According to r2SCAN meta-GGA, the tantalum interstitial in t-hafnium dioxide (remark: this charge state isn't settled) has a Bader charge of the Ta atom in charge state +5 of 2.86 e, a Bader charge of the Ta atom in charge state +3 of 2.20 e and a Bader charge of the Ta atom in charge state +1 of 1.52 e.